Calculated properties

crystal; symmetry; system; functional; result
PtCuAl2; I4/mmm; -; rVV10; minimum optical phonon frequency ω_min at the Γ point (imaginary modes negative) 91.73 cm⁻¹
monoclinic ordered MgGe2S1.5Se1.5; No. 8; -; MACE-MPA-0 (machine-learned potential); minimum optical phonon frequency ω_min at the Γ point (imaginary modes negative) -28.30 cm⁻¹
monoclinic Mo3S2SeTe3; No. 8; -; rVV10; minimum optical phonon frequency ω_min at the Γ point (imaginary modes negative) 77.06 cm⁻¹
orthorhombic GaNi3Ba2; No. 25; -; r²SCAN; minimum optical phonon frequency ω_min at the Γ point (imaginary modes negative) 63.17 cm⁻¹
monoclinic AlAu2; No. 12; -; r²SCAN; minimum optical phonon frequency ω_min at the Γ point (imaginary modes negative) 49.28 cm⁻¹
YCuSTe; R-3m; -; PET-OMAD-S (machine-learned potential); minimum optical phonon frequency ω_min at the Γ point (imaginary modes negative) 15.40 cm⁻¹
PdNb2Se6; C2/m; on the lattice of PdNb2S6; r²SCAN+rVV10; minimum optical phonon frequency ω_min at the Γ point (imaginary modes negative) 73.78 cm⁻¹
hexagonal ZnPtSr; No. 194; cell parameters taken from BaPtZn; GGA-PBEsol; "minimum optical phonon frequency ω_min at the Γ point (imaginary modes negative) 45.23 cm⁻¹; phonon contribution to the basal-plane electrical resistivity at 300 K 9.597 micro-ohm cm; phonon-limited resistivity along the c axis at 300 K 18.46 micro-ohm cm; electron-phonon coupling strength λ 0.249; electron mean free path at 300 K 15.28 nm"
tetragonal CuBO2; No. 122; -; r²SCAN; minimum optical phonon frequency ω_min at the Γ point (imaginary modes negative) 107.5 cm⁻¹
rhombohedral ordered In0.4Al0.6As0.4Sb0.6; No. 160; cell parameters taken from In2Ga3As2Sb3; SevenNet-0 (machine-learned potential); minimum optical phonon frequency ω_min at the Γ point (imaginary modes negative) 28.58 cm⁻¹
PbBe2ZnSe4; Pm; -; HSE06; minimum optical phonon frequency ω_min at the Γ point (imaginary modes negative) 38.71 cm⁻¹
rhombohedral W5Ta2; No. 166; -; PET-MAD-S 1.6 (machine-learned potential); minimum optical phonon frequency ω_min at the Γ point (imaginary modes negative) 116.3 cm⁻¹